Calculated properties

Within r²SCAN, IrSbS (010) in Pca2_1, orthorhombic (S-terminated, with Ir beneath, from the bulk band edges) is found to have an ionisation energy of 5.9 eV. The (100) surface of CrO(SeO4) in P-1, triclinic (terminated by a half-occupied layer of O, with Se, O, a half-occupied layer of O and O beneath, from the bulk band edges) was studied in r²SCAN, where its ionisation energy equals 8.6 eV. Within HSE, the (110) surface of Ag2CuTaTe4 in P-42m (ending in half a plane of Ag2Te2 over CuTaTe2, from the bulk band edges) is found to have an ionisation energy of 4.6 eV. Al4SbAs3 (110) in P-43m, cubic (Al2As2-terminated, with Al2SbAs beneath, from the bulk band edges) was studied in HSE, where its ionisation energy equals 5.5 eV. Bi14Mo5O36 (100) in C2, monoclinic (BiO-terminated, with O beneath, from the bulk band edges) was studied in HSE, where its ionisation energy equals 6.8 eV. The (001) surface of MgTa2N4 in Cmcm (ending in half a plane of MgN over N, from the bulk band edges) was studied in r²SCAN, where its ionisation energy equals 5.9 eV. barium squarate (310) in I4/mcm, tetragonal (terminated by O (out of CO2), with a half-occupied layer of Ba, CO (out of CO2) and C beneath, from the bulk band edges) was studied in HSE, where its ionisation energy equals 5.9 eV. Within r2SCAN+rVV10, BeCdSn2As4 (110) in I-42m, tetragonal (terminated by a half-occupied layer of As, with BeCdAs2 beneath, from the bulk band edges) is found to have an ionisation energy of 5.0 eV.